DFT results

## Al₃BNP₃ in Cm
PBEsol results
volume: 15.5 Å^3/atom

## titanium(IV) sulfide in I4/m, neutral Va_S (site 2 of 2), 36-atom host supercell
DD-PBE0 results
remark: doubtful: the moment doesn't fit the electron count, so bands are partly filled on this k-mesh
calculated largest energy gap near the Fermi level: 0.584 eV
calculated energy separation between the highest filled and lowest empty states: 0.000 eV
total spin moment per cell: 1 μB
maximum local spin moment: 0.382 μB
experimental value: undoped TiS2 (CdI2 type, P-3m1): band gap 0.3 eV (single crystal)